Computed values

Formula & Symmetry & Case & Method & Result \\
\hline
trigonal TaZr2S2Se4 & P3m1 & - & r2SCAN+D3(BJ) & density of states within about 0.2 eV of the Fermi energy 0.377 states/eV per atom \\
TaSTe & F-43m & on the lattice of HfSTe & PET-OMat-S (machine-learned potential) & longitudinal sound speed in the polycrystalline material 2.401 km s⁻¹; polycrystalline transverse sound velocity 1.218 km s⁻¹; Debye temperature derived from elastic moduli 133.5 K \\